Computed values

[DFT (r2SCAN)] Au (fcc) Σ=3 symmetric tilt GB, GB plane (111), rotation axis [11̄0]: shortest Au-Au distance = 2.92 Å